Calculated properties

1. elementary step BHF* + * → BH* + F* on Ir(100): harmonic transition-state theory on optB88-vdW//rev-vdW-DF2 (remark: the same calculation in rev-vdW-DF2 missed its lab check on barriers) base-10 logarithm of the forward reaction rate constant in s⁻¹ at 200 °C 4.2, base-10 logarithm of the forward reaction rate constant in s⁻¹ at 300 °C 5.5, base-10 logarithm of the forward reaction rate constant in s⁻¹ at 400 °C 6.5, common logarithm of the rate constant of the back reaction in s⁻¹ per site, at 300 °C and unit coverages 6.6
2. reaction Al(CH3O)* → Al* + CH3O* on Al-terminated D023-ZrAl3(110): harmonic transition-state theory on rev-vdW-DF2 (remark: this method missed its lab check on barriers; the barrier may be far too high, as the top wasn't joined to the reactant; no saddle, as the path falls straight to the products) base-10 logarithm of the forward reaction rate constant in s⁻¹ at 200 °C 10.3, base-10 logarithm of the forward reaction rate constant in s⁻¹ at 300 °C 10.8, base-10 logarithm of the forward reaction rate constant in s⁻¹ at 400 °C 11.1, common logarithm of the rate constant of the back reaction in s⁻¹ per site, at 300 °C and unit coverages 6.5